Calculated properties

Compound & Case & Theory & Remark & ²⁹Si isotropic hyperfine coupling constant [MHz] & Anisotropic ²⁹Si hyperfine constant b (A∥ = a + 2b) [MHz] \\
\hline
diamond cubic Si & complex of a substitutional antimony impurity and a single vacancy, charge -2, spin 1/2, about D3d symmetry, nucleus: Si with 4 Si at 2.36 Å, 3.84 Å from the atom with the most spin, mean of 6 alike & DD-PBE0 on HSE06 geometries & probably depends on the cell's size; sensitive to the k-mesh; rough, as it's sensitive to the k-mesh; the isotropic part lacks core polarization & -4.88 & -0.12 \\